Computed values

crystal  space group  system  theory  remark  result
Pt<sub>9</sub>FeCr<sub>2</sub>  P4/mmm  -  DFT-r2SCAN  -  lattice constant a 3.891 Å; lattice constant c 11.70 Å; density 17.95 g/cm³; mean distance to the nearest neighbour 2.739 Å
fcc Ir  -  +1.5% isotropic strain within the (110) plane  MEAM (force field)  -  energy relative to the unstrained cell 14.99 meV/atom; mean in-plane stress, positive in tension 11.03 GPa
Pd<sub>3</sub>MnFe<sub>4</sub>  P4/mmm  -  DFT-r2SCAN  -  volume 13.6 Å³/atom
Ni<sub>5</sub>Pt<sub>3</sub>  P4/mmm  -  WC  doubtful: it includes the strain energy of another functional's geometry  formation energy -0.04 eV/atom
Zr<sub>4</sub>C<sub>3</sub>  R-3m  -  DFT-r2SCAN  -  bulk modulus 163 GPa
LN-type TiZnO<sub>3</sub>  -  uniaxial strain ∥ [0001]: +2.4%  DFT-HSE06  -  volume 10.4 Å³/atom
KAu₂PSe₄  I222  -  WC  -  calculated smallest direct gap 1.000 eV
Cs4Li2PBi  Amm2  -  DFT-r2SCAN  -  volume 40.6 Å³/atom
Sb<sub>3</sub>GaPAs<sub>3</sub>  Cm  -  DFT-PBEsol  -  calculated band gap 0.00 eV
SrTe<sub>3</sub>  P-42<sub>1</sub>m  under an applied pressure of 0.5 GPa  DFT-HSE06  -  lattice constant a 7.833 Å; lattice constant c 4.254 Å; density 5.985 g/cm³; mean distance to the nearest neighbour 2.966 Å; shortest distance from Sr to its first shell of neighbours 3.513 Å; longest distance from Sr to its first shell of neighbours 4.254 Å
VMnCoS<sub>4</sub>  Cm  two-up, one-down spin sequence  DFT-PBEsol  -  net magnetic moment 0.07 μB/atom
CrAgLiO<sub>4</sub>  I-4  +3.6% uniaxial deformation along [001], cell otherwise fixed  DFT-r2SCAN  -  median energy of the optical transitions 4.587 eV; energy relative to the unstrained cell 3.391 meV/atom; uniaxial stress, positive in tension 2.315 GPa
Ba5YC6  C2/m  on the lattice of Ba5YO6  DFT (LDA)  -  density of states within about 0.4 eV of the Fermi level 1.006 states/eV per atom
BiAgSr<sub>2</sub>  Fm-3m  -  rSCAN  doubtful: it includes the strain energy of another functional's geometry  energy relative to the P4/mmm (form 1) structure -122.1 meV/atom
Zn<sub>5</sub>Au  Cmmm  -  DFT (LDA)  -  reflectance at 589 nm 85.97 %; refractive index at 589 nm 1.117; extinction coefficient at 589 nm 5.230; refractive index at 193 nm 0.624; extinction coefficient at 193 nm 1.711
TaSr<sub>2</sub>NO<sub>3</sub>  Immm  +3% isotropic strain within the (001) plane  DFT-HSE06  -  calculated smallest direct gap 1.789 eV; energy relative to the unstrained cell 23.82 meV/atom; mean in-plane stress, positive in tension 8.311 GPa